HSE06 on r²SCAN geometries run on melt-quenched amorphous InGaZnO4 (quench rate 3 K/ps), H on metal at interstitial H (charge -1) (remark: such values missed their lab check, which had only other elements; a learned potential made the glass; most sites include a lasting rearrangement of the glass; most sites probably have a lower form) finished: size of the quadrupole coupling C_Q of ²H (mean over the 4 sites where it's bonded to 1 In and 1 Ga) = 0.052 MHz
r2SCAN run on a-InZnO (In:Zn = 5:1), H on metal at an O vacancy holding one H (charge -1; with two electrons trapped on metals) (remark: such values missed their lab check, which had only other elements; a learned potential made the glass; most sites may ionize in a larger cell; some sites aren't minima in HSE06; most sites are probably less stable than at charge +1) finished: size of the quadrupole coupling C_Q of ²H (mean over 13 sites) = 0.052 MHz, size of the quadrupole coupling C_Q of ²H (lowest of 13 sites) = 0.020 MHz, size of the quadrupole coupling C_Q of ²H (highest of 13 sites) = 0.077 MHz, scatter (1σ) of the size of the quadrupole coupling C_Q of ²H (over 13 sites) = 0.018 MHz
HSE06 on r²SCAN geometries run on a-GaZnO (Ga:Zn = 1:5), H on metal at an O vacancy holding one H (charge -1; with two electrons trapped on metals) (remark: such values missed their lab check, which had only other elements; a learned potential made the glass; some sites may ionize in a larger cell; some sites aren't minima in HSE06; most sites are probably less stable than at charge +1) finished: size of the quadrupole coupling C_Q of ²H (mean over the 6 sites where it's bonded to 3 Zn) = 0.044 MHz
LAK on r²SCAN geometries run on amorphous In-Ga oxide (In:Ga = 1:1), H on metal at an O vacancy holding two H (charge +2) (remark: such values missed their lab check, which had only other elements; a learned potential made the glass; some sites aren't minima in HSE06) finished: size of the quadrupole coupling C_Q of ²H (mean over 8 sites) = 0.075 MHz, size of the quadrupole coupling C_Q of ²H (lowest of 8 sites) = 0.062 MHz, size of the quadrupole coupling C_Q of ²H (highest of 8 sites) = 0.086 MHz, scatter (1σ) of the size of the quadrupole coupling C_Q of ²H (over 8 sites) = 0.009 MHz